With r²SCAN, we obtain for CuGeLi (No. 187) a net magnetization of 0.00 μ_B/atom.
Calculations on Rb2SiAs2 (Ibam) with r²SCAN yield a net magnetization of 0.00 μ_B/atom.